DFT results

With PBEsol on HSE06 geometries, we obtain for a nearest-neighbor Ta_Hf–Si_Hf pair in ferroelectric orthorhombic hafnium(IV) oxide (charge -2, spin 1/2, about C1 symmetry, nucleus: Hf with 7 O at 2.05 to 2.30 Å, 3.47 Å from the atom with the most spin) (remark: hardly checked against measurements for such a metal; the electron may be partly the host's own; the isotropic part lacks core polarization) an isotropic hyperfine coupling constant of ¹⁷⁷Hf of 13.8 MHz and a ¹⁷⁷Hf anisotropic hyperfine parameter b (A∥ = a + 2b) of -0.28 MHz.